Simulation summary

According to r2SCAN+rVV10, cation-codoped polar orthorhombic HfO₂ containing Al (3.12% of cation sites) and Ta (3.12% of cation sites) (stress-free, one quasi-random Hf30AlTaO64 cell, uniform polarization reversal with the polar and spacer layers swapping roles) (remark: not checked against measurements) has an energy barrier for polarization reversal of 65.8 meV per formula unit, a relative energy of the reversed state (initial state = 0, dopants not redistributed) of -1.9 meV per formula unit and a switched charge density along c divided by two (Ps) of 51.8 μC/cm².
According to r2SCAN+rVV10, Ce-alloyed polar Pca2₁ ZrO₂ with Ce on 9.38% of cation sites (stress-free, one quasi-random Zr29Ce3O64 cell, uniform polarization reversal with oxygen crossing the cation planes, through Pbcm) (remark: not checked against measurements) has an energy barrier for polarization reversal of 129.2 meV per formula unit, a relative energy of the reversed state (initial state = 0, dopants not redistributed) of -0.2 meV per formula unit and a switched charge density along c divided by two (Ps) of 69.7 μC/cm².
At the DFT (LDA) level, yttrium-doped wurtzite Al₀.₈₃Sc₀.₁₇N (12.5% of cation sites) (stress-free, one quasi-random Al34Sc8Y6N48 cell, uniform polarization reversal through the layered hexagonal structure) (remark: not checked against measurements) shows an energy barrier for polarization reversal of 101.1 meV per formula unit and a relative energy of the reversed state (initial state = 0, dopants not redistributed) of -0.6 meV per formula unit.
According to DFT (LDA), yttrium-doped wurtzite Al₀.₇₅Sc₀.₂₅N (16.7% of cation sites) ((0001) film at +2% biaxial strain, one quasi-random Al28Sc12Y8N48 cell, lowest unconstrained path found for polarization reversal in 48 formula units) (remark: not checked against measurements) has an energy barrier for polarization reversal of 33.6 meV per formula unit.
At the DFT (LDA) level, o-Hf₀.₂₅Zr₀.₇₅O₂ (Pca2₁, polar) (stress-free, one quasi-random Zr24Hf8O64 cell, uniform polarization reversal with oxygen crossing the cation planes, through Pbcm) (remark: not checked against measurements) shows an energy barrier for polarization reversal of 139.5 meV per formula unit and a switched charge density along c divided by two (Ps) of 66.4 μC/cm².
At the DFT-PBEsol level, Pca21-phase Hf₀.₅Zr₀.₅O₂ doped with 6.25% La and 6.25% Al (cation-site basis) and containing 3.12% compensating O vacancies (O-site basis) (stress-free, one quasi-random Hf14Zr14La2Al2O62 cell, lowest unconstrained path found for polarization reversal in 32 formula units) (remark: not checked against measurements; the polar phase is strongly distorted; the path passes a structure below both polar states) shows an energy barrier for polarization reversal of 9.8 meV per formula unit.
According to r2SCAN+rVV10, P6_3mc AlN ((0001) film at -3% biaxial strain, lowest unconstrained path found for polarization reversal in 48 formula units) (remark: not checked against measurements) has an energy barrier for polarization reversal of 110.5 meV per formula unit.
According to r2SCAN+rVV10, wurtzite Al0.83Sc0.17N with Gd on 2.08% of the cation sites (stress-free, one quasi-random Al39Sc8GdN48 cell, lowest unconstrained path found for polarization reversal in 48 formula units) (remark: not checked against measurements) has an energy barrier for polarization reversal of 76.6 meV per formula unit.